Simulation summary

We ran r²SCAN on CaLaFe2O6 in Pmn21 and found that its density is 5.66 g/cm³, its ΔE vs. competing phases is 5 meV per atom, its energy of cohesion is 5.77 eV/atom and its DOS at the Fermi level is 0.08 per eV per atom.